[RPBE//rev-vdW-DF2] Ru(cyclo[C(CHCH3)CHCHCHCH])(dmpd) adsorbed on Ru(10-11), dmpd: 2,4-dimethylpentadienyl (remark: the same calculation in rev-vdW-DF2 missed its lab check; close to its periodic image, so may depend on the cell's size; some starts fell apart, so it may be short-lived): formation energy (against Ru(s), CH4(g) and H2(g)) = 15.59 eV